Computed values

Compound & Space group & System & Functional & Volume per atom [Å3/atom] \\
\hline
ordered W0.5Mo0.5O3 & P4cc & under 2.5 GPa & PET-OMAD-S (machine-learned potential) & 13.1 \\